When a two-dimensional (2D) nanosheet of WMo2Se3Te3 is calculated with HSE06 hybrid DFT, the cell length a is 3.396 Å, the unit cell dimension b is 17.58 Å and the thickness between the outermost atoms is 3.782 Å.

When Bi_i (q = 0) in rhombohedral PbBi2S4 (space group R-3m) (simulation box of 28 atoms) is calculated with r²SCAN+rVV10, the displacement d_max of the most displaced host atom is 1.055 Å.

We ran r2SCAN meta-GGA on a monoclinic Zr3Ti2TaN6(010) slab (space group C2/m) (4.7 Å slab) and found that its calculated E_gap is 0.0 eV.

When Sn_Al in cubic HfPdAgAl (space group F-43m) (1 out of 8) is calculated with r2SCAN meta-GGA, the density of electronic states g(E) within roughly 0.4 eV on either side of the Fermi level is 0.343 states/eV per atom.

When monoclinic arsenic tritelluride is calculated with rev-vdW-DF2, the ΔE_f is 0.0 eV per atom. When it is measured, the formation enthalpy is -37.7 kJ/mol (monoclinic, 298.15 K).

We ran mBEEF on Co_Ni in cubic CuNiP (space group F-43m) (1 out of 8) (remark: doubtful: it includes the strain energy of another functional's geometry) and found that its substitutional energy is 0.2 eV.

When V_Al (q = 0) in triclinic ordered Ga0.75Al0.25As0.25Sb0.75 (space group P1) (32 atoms per supercell, pure elements as reference) is calculated with r2SCAN meta-GGA, the formation enthalpy is 2.6 eV.

When tetragonal Cu2VSe4 (space group P-42m) is calculated with HSE06+D3(BJ), the density of electronic states g(E) within roughly 0.4 eV on either side of the Fermi level is 0.441 states/eV per atom.

We ran HSE06 hybrid DFT on a triclinic Li2TlMnBr6(100) slab (space group P-1) (20.8 Å slab) and found that its magnetization M is 0.4 μB/atom.

We ran HSE06 hybrid DFT on monoclinic LaSeO3F (space group P2_1/m) and found that its ΔE_f is -2.5 eV per atom.

We ran HSE06 hybrid DFT on a trigonal ordered Hg0.5Zn0.5Se0.25Te0.75(11-20) slab (space group P3m1) (8.7 Å slab) and found that its ionization energy is 5.8 eV.

When the (110) surface of Ti2V2Mn (space group I4/mmm) (6.4 Å film) is calculated with DFT (PBEsol), the density of electronic states g(E) within roughly 0.2 eV on either side of the Fermi level is 1.595 states/eV per atom, the spin polarization ratio near the Fermi energy is -17.17 % and the highest spin magnetic moment among all atomic sites is 1.565 μB.

We ran SevenNet-l3i5 (machine-learned potential) on a neutral Co-on-B antisite (9-fold site) in Co4B3 (space group C2/c) (42-atom cell, B-rich) and found that its formation enthalpy is 3.7 eV.

We ran SOGGA on a cubic NaMoF6(001) slab (space group Fm-3m) (8.4 Å slab) and found that its highest spin magnetic moment among all atomic sites is 0.820 μB.

We ran EV93 on a tetragonal MgAgBi(001) slab (space group P4/nmm) (20.6 Å slab) (remark: doubtful) and found that its workfunction is 3.2 eV.

We ran MS0 on Ga6Al2PNAs6 (space group Amm2) and found that its density of electronic states g(E) within roughly 0.4 eV on either side of the Fermi level is 0.034 states/eV per atom.

We ran HISS on V_Co (q = 0) in a sheet of CoTeMoO6 (simulation box of 36 atoms) (remark: not the ground state; doubtful) and found that its ionization energy is 9.2 eV.

When Zn substituting for Li in Li2TlBiCl6 (space group R-3) (1 in 6) is calculated with HSE06 hybrid DFT (remark: doubtful: it includes the strain energy of another functional's geometry), the substitutional energy is 2.9 eV.

We ran HSE06 hybrid DFT on V_Ir (q = 0) in tetragonal ordered Zr0.5Ti0.5FeIrAl (space group P-4m2) (32 atoms per supercell, pure elements as reference) (remark: doubtful: it includes the strain energy of another functional's geometry) and found that its formation enthalpy is 5.4 eV.

We ran WC on tetragonal LaCdInGaAl4 (space group P4mm) (remark: doubtful: the cell and its end members may not have kept one structure) and found that its enthalpy of mixing ΔH_mix from the P4/mmm end members LaCdGa2Al4 and LaCdIn2Al4 is 3.258 meV/atom.

When Pt_Ir in hexagonal Sr5Ir3O12 (space group P-62m) (1 out of 6) is calculated with HSE06 hybrid DFT, the density of electronic states g(E) within roughly 0.4 eV on either side of the Fermi level is 0.216 states/eV per atom.

We ran MACE-MPA-0 (machine-learned potential) on Pb8Sn2SeS5Te4 (space group Amm2) and found that its ΔE_f is -0.4 eV per atom.

We ran DFT (PBEsol) on tetragonal Mg6CrNiO8 (space group P4/mmm) and found that its density of electronic states g(E) within roughly 0.4 eV on either side of the Fermi level is 0.156 states/eV per atom, its spin polarization ratio near the Fermi energy is -29.56 % and its highest spin magnetic moment among all atomic sites is 2.868 μB.

We ran r2SCAN meta-GGA on brucite-type H2CoO2 and found that its density of electronic states g(E) within roughly 0.2 eV on either side of the Fermi level is 1.023 states/eV per atom, its spin polarization ratio near the Fermi energy is -100 % and its highest spin magnetic moment among all atomic sites is 2.705 μB.